Computed values

- decomposition of chemisorbed or physisorbed RuF5 to surface-bound RuF4 and F on Al/Ru-terminated RuAl(110): harmonic transition-state theory on rev-vdW-DF2 (remark: this method missed its lab check on barriers; it probably has a faster way to split; further bonds break past the saddle) log10 of the forward rate coefficient in s⁻¹ at 200 °C 12.6, log10 of the forward rate coefficient in s⁻¹ at 300 °C 12.7, log10 of the forward rate coefficient in s⁻¹ at 400 °C 12.9, log10 of the site-normalized backward rate constant in s⁻¹ at unit coverages, 300 °C 3.6, log10 of the reactive sticking probability at 300 °C 0.0
- *Ir(CH2CHCH2)(CO)3 → *Ir(CH2CHCH)(CO)3 + *H on Ir(211) predosed with hydrogen to 5.5 atoms nm⁻², 1.82 nm² surface supercell: harmonic transition-state theory on optB88-vdW//rev-vdW-DF2 (remark: the same calculation in rev-vdW-DF2 missed its lab check on clean surfaces' barriers; an adsorbed state may be short-lived; it may split as it lands; may be too fast, as any rise to the separated fragments isn't counted) log10 of the forward rate coefficient in s⁻¹ at 200 °C 5.4, log10 of the forward rate coefficient in s⁻¹ at 300 °C 6.8, log10 of the forward rate coefficient in s⁻¹ at 400 °C 7.7